DFT results

Q: What does SevenNet-0 (machine-learned potential) give for HfZrMoW3 (R3m)?
A: The E_form is -0.27 eV atom⁻¹.